DFT results

* c-BP: r²SCAN mean Bader charge (B) 0.64 e, mean Bader charge (P) -0.64 e
* La2IrPdZn (space group P4/nmm): r²SCAN mean Bader charge (La) 1.42 e, mean Bader charge (Ir) -1.70 e, mean Bader charge (Pd) -1.26 e, mean Bader charge (Zn) 0.11 e